{"formula": "decomposition of the PH adsorbate to H and P adatoms on aluminum-terminated NiAl(100)", "xc": "rev-vdW-DF2", "remark": "not checked against measurements", "surface reaction energy ΔE, each adsorbate in its own cell [eV]": -0.63}
{"formula": "otherwise hydrogen-terminated Ge(110) surface", "case": "reaction BH2* + H* → BH* + H2(g) (elimination from an adsorbed fragment; the group's H leaves with the other site's H, and its B atom bonds to that site) at two bonded surface atoms (Ge-BH2 and Ge-H), 1.36 nm² cell", "xc": "r2SCAN+rVV10", "remark": "not checked against measurements; other bonds change too", "reaction energy including product desorption [eV]": 1.58}
{"formula": "NiCl2* → NiCl* + Cl* on the Ni/Si-terminated NiSi(010) surface (lattice parameters b < a < c)", "xc": "rev-vdW-DF2", "remark": "this method puts whole depositions too far uphill", "surface reaction energy ΔE, each adsorbate in its own cell [eV]": -0.52}
{"formula": "N2H4* → NH2NH* + H* on Mo(321) precovered with 2.7 CH2CHCH2/nm²", "case": "1.11 nm² cell", "xc": "optB88-vdW//rev-vdW-DF2", "remark": "not checked against measurements; the layer rearranges into a higher form than its reference, and a lower one may exist", "surface reaction energy ΔE, each adsorbate in its own cell [eV]": -0.94}